Calculated properties

When Li₂PbGeSe₄ in I4̄2m is calculated with MS0, the formation energy per atom is -0.77 eV atom⁻¹.
We ran HSE on CsAg2YCl6 in R-3 and found that its C33 is 18.59 GPa, its C44 is 3.57 GPa, its ν (Hill average) is 0.350, its polycrystalline longitudinal sound velocity is 2.503 km/s, its polycrystalline shear wave velocity is 1.203 km/s and its elastic-constant Debye temperature T_D is 123.8 K.
When Cu₂ZnSiS₄ in Pmn2₁ (uniaxial strain ε = +0.75% along [001]) is calculated with HSE, the theoretical band-gap energy is 2.70 eV. Experiment gives unstrained Cu2ZnSiS4 (orthorhombic, wurtzite-derived, Pmn21) a band gap of 2.94 eV.
When AgNCO in Cmcm ((010)-plane biaxial strain: +0.8%) is calculated with r2SCAN+D3(BJ), the volume per atom is 14.8 Å³ per atom.
When LuCuO₂ in P6₃/mmc ((101̄0)-plane biaxial strain: -1.5%) is calculated with GGA-PBEsol (remark: without LO-TO splitting), the highest optical phonon frequency at Γ is 768 1/cm.
We ran HSE on In₂Ga₂AsSb₃ in Pmm2 and found that its volume per atom is 30.3 Å³ per atom.
When Rb₂CaCd₂O₄ in C2/m is calculated with GGA-PBEsol, the lowest optical phonon frequency at Γ (imaginary shown as negative) is 67.74 1/cm, the relative permittivity ε_r (electronic contribution, averaged over directions) is 3.972 and the orientationally averaged refractive index in the long-wavelength limit is 1.993.
When MgZrTiO₅ in Cmc2₁ (at 8 GPa) is calculated with HSE, the theoretical E_g^dir is 5.209 eV.
When Na₂CdSnS₄ in I4̄ (sheared by +2.25% between the [110] and [001] axes) is calculated with HISS, the theoretical E_g^dir is 3.496 eV.
We ran PET-MAD-S 1.6 (machine-learned potential) on ZrZn₇ in Fm3̄m and found that its bulk elastic modulus is 79 GPa.
When HfTiZr₆ in Cmmm is calculated with SOGGA, the volume per atom is 21.2 Å³ per atom.
When AgHg₂BSe₄ in I4̄ (+1.6% biaxial strain in (001), no Poisson relaxation) is calculated with optPBE-vdW (remark: without LO-TO splitting), the highest optical phonon frequency at Γ is 479 1/cm.
We ran GGA-PBEsol on Al₂SSe₂ in Imm2 (in the Ga₂SSe₂ lattice) and found that its lowest optical phonon frequency at Γ (imaginary shown as negative) is 85.50 1/cm.
When SnGe₃STe₃ in Pm is calculated with N12, the formation energy per atom is -0.11 eV atom⁻¹.
We ran RPA@r2SCAN on TiWB₂ in Amm2 and found that its formation energy per atom is -0.78 eV atom⁻¹.
We ran r2SCAN+SOC on La2Ru2SiGe in Imma and found that its electronic density of states near the Fermi level (within about 0.4 eV) is 0.663 states/eV per atom and its alloy formation enthalpy from the P4/nmm parent compounds LaRuGe and LaRuSi is -0.456 meV per atom.